First-principles data

Q: What does LDA give for wurtzite Al₀.₆₇Sc₀.₃₃N doped with 8.33% B on the cation sites (film orientation (0001), -3% biaxial strain, single quasi-random Al₂₈Sc₁₆B₄N₄₈ supercell, mono-domain) (remark: the same calculation in r2SCAN+rVV10 missed its lab check)?
A: The piezoelectric strain coefficient d33,f of a clamped thin film, normal to the film plane is 6.38 pm/V.

Q: What does LDA give for Al/Ta co-substituted Pca2₁ ZrO₂ (Al on 6.25% of cation sites, Ta on 6.25% of cation sites) ((001) film, 0% biaxial strain, Zr₂₈Al₂Ta₂O₆₄ SQS cell, single domain, axis 1 = long axis, axis 3 ∥ P (fluorite reference)) (remark: not checked against measurements)?
A: The piezoelectric strain coefficient d33,f of a clamped thin film, normal to the film plane is -4.89 pm/V.

Q: What does PBEsol give for polar orthorhombic (Pca21) ZrO2 with Y on 6.25% of the cation sites and compensating vacancies on 1.56% of the O sites ((111) film at -3% biaxial strain, one quasi-random Zr30Y2O63 cell, single domain, axis 1 the long one and 3 along the polarization as counted from fluorite) (remark: not checked against measurements)?
A: The piezoelectric strain coefficient d33,f of a clamped thin film, normal to the film plane is -6.51 pm/V.

Q: What does LDA give for wurtzite Al₀.₆₇Sc₀.₃₃N doped with 16.7% Ga on the cation sites (film orientation (0001), -3% biaxial strain, single quasi-random Al₂₄Sc₁₆Ga₈N₄₈ supercell, mono-domain) (remark: the same calculation in r2SCAN+rVV10 missed its lab check)?
A: The piezoelectric strain coefficient d33,f of a clamped thin film, normal to the film plane is 4.99 pm/V.